DFT results

In5As3Se3 (space group Pmm2)
functional: the study of doping limits (r2SCAN+rVV10, against HSE06's band edges)
n-type doping limit (E_CBM − EF): -0.43 eV
p-type dopability limit above the valence band edge: 0.46 eV
lesser of the p-type doping limit above EV and the n-type doping limit below EC: -0.43 eV

Cs2Au2SnS4 (space group No. 70)
functional: the study of doping limits (r2SCAN+rVV10, against HSE06's band edges)
n-type doping limit (E_CBM − EF): 0.60 eV
p-type dopability limit above the valence band edge: 0.40 eV
larger of the doping-limit offsets EC − E_lim(n) and E_lim(p) − EV: 0.60 eV

YGaN2 (space group Pna21)
functional: the study of doping limits (r2SCAN, against HSE06's band edges)
n-type doping limit (E_CBM − EF): 0.04 eV
p-type dopability limit above the valence band edge: 0.85 eV

Bi3InS6 (space group No. 11)
functional: the study of doping limits (r2SCAN+rVV10, against HSE06's band edges)
n-type doping limit (E_CBM − EF): 0.35 eV